Computed values

compound & symmetry & system & theory & remark & result \\
\hline
AlGaIn3N5 & #160 & biaxially strained by +3% in the (10-10) plane & PET-OMat-S (machine-learned potential) & - & energy relative to the unstrained cell 20.39 meV/atom; mean in-plane stress, positive in tension 7.522 GPa \\
chalcopyrite Sb2SnZn & - & -3% uniaxial deformation along [110] & r2SCAN & - & energy relative to the unstrained cell 6.942 meV/atom; uniaxial stress, positive in tension -2.365 GPa \\
ordered Mg0.5Cd0.5S & #115 & biaxially strained by -2.4% in the (001) plane & r2SCAN & - & energy relative to the unstrained cell 4.781 meV/atom; mean in-plane stress, positive in tension -1.310 GPa \\
Ni3Pt & #166 & applied [1-100]–[0001] shear of +4.5% & MEAM (force field) & - & energy relative to the unstrained cell 6.362 meV/atom; shear stress 3.804 GPa \\
half-Heusler PdSbY & - & biaxially strained by -2.4% in the (001) plane & r2SCAN+SOC & - & energy relative to the unstrained cell 14.71 meV/atom; mean in-plane stress, positive in tension -4.237 GPa \\
ScInN2 & Pmmn & -3% uniaxial strain along [001], other dimensions held & PBEsol & - & energy relative to the unstrained cell 12.95 meV/atom; uniaxial stress, positive in tension -11.70 GPa \\
HfO3Sr & #63 & biaxially strained by +1.5% in the (010) plane & r2SCAN & - & energy relative to the unstrained cell 5.664 meV/atom; mean in-plane stress, positive in tension 4.437 GPa \\
PNO & Cc & +3% biaxial strain in the (001) plane & PBEsol & - & energy relative to the unstrained cell 4.525 meV/atom; mean in-plane stress, positive in tension 2.187 GPa \\
C & #227 & biaxially strained by +1.5% in the (110) plane & LDA & - & energy relative to the unstrained cell 9.734 meV/atom; mean in-plane stress, positive in tension 18.31 GPa \\
Ca2HgF6 & Immm & +1.2% biaxial strain in the (001) plane & PBEsol & - & energy relative to the unstrained cell 1.523 meV/atom; mean in-plane stress, positive in tension 1.468 GPa \\
SiO2 & Ibam & -3.6% biaxial strain in the (010) plane, other dimensions held & rigid-ion Morse (force field) & - & energy relative to the unstrained cell 18.93 meV/atom; mean in-plane stress, positive in tension -7.735 GPa \\
Rb2Sc2F4Br3Cl & I4mm & -1.5% biaxial strain in the (001) plane & r2SCAN & - & energy relative to the unstrained cell 4.683 meV/atom; mean in-plane stress, positive in tension -2.085 GPa \\
S2Se4Sn2Ti & #164 & +3% biaxial strain parallel to (0001), zero out-of-plane strain & r2SCAN+D3(BJ) & - & energy relative to the unstrained cell 19.39 meV/atom; mean in-plane stress, positive in tension 4.038 GPa \\
Ge2HfTa2Zr & #107 & +0.5% uniaxial deformation along [110] & MACE-MPA-0 (machine-learned potential) & - & energy relative to the unstrained cell 0.431 meV/atom; uniaxial stress, positive in tension 1.471 GPa \\
GeO6SiSn & #149 & biaxially strained by -3% in the (0001) plane & rigid-ion Morse (force field) & - & energy relative to the unstrained cell 32.19 meV/atom; mean in-plane stress, positive in tension -18.14 GPa \\
ordered Sc0.5Al0.5N & #123 & +3.6% biaxial strain parallel to (001), zero out-of-plane strain & PBEsol & - & energy relative to the unstrained cell 38.36 meV/atom; mean in-plane stress, positive in tension 15.76 GPa \\
Hg3S2Te2Zn & #25 & biaxially strained by +2.4% in the (001) plane & LDA & - & energy relative to the unstrained cell 4.755 meV/atom; mean in-plane stress, positive in tension 1.144 GPa \\
hcp Al & P63/mmc & -1.6% uniaxial strain along [0001] & HISS & doubtful & energy relative to the unstrained cell 1.868 meV/atom \\
wurtzite BP & - & -1.6% uniaxial deformation along [0001] & GFN1-xTB (tight binding) & - & energy relative to the unstrained cell 4.046 meV/atom; uniaxial stress, positive in tension -6.837 GPa \\
NbSbZr & #139 & biaxially strained by +1% in the (100) plane & PET-MAD-S 1.6 (machine-learned potential) & - & energy relative to the unstrained cell 0.778 meV/atom; mean in-plane stress, positive in tension 0.638 GPa \\
ordered In0.5Al0.5P & #115 & +3% biaxial strain parallel to (001), zero out-of-plane strain & GFN1-xTB (tight binding) & - & energy relative to the unstrained cell 19.21 meV/atom; mean in-plane stress, positive in tension 4.034 GPa \\
Na2NiZnO4 & P2/m & -2.4% uniaxial strain along [100] & HISS & - & energy relative to the unstrained cell 4.332 meV/atom; uniaxial stress, positive in tension -5.833 GPa \\
OSn & #31 & applied [100]–[001] shear of +1.2% & r2SCAN+rVV10 & - & energy relative to the unstrained cell 0.244 meV/atom; shear stress 0.351 GPa \\
HgMg3Se3Te & #156 & biaxially strained by +1.2% in the (11-20) plane & PET-OMat-S+D3(BJ) (machine-learned potential) & - & energy relative to the unstrained cell 1.462 meV/atom; mean in-plane stress, positive in tension 0.694 GPa \\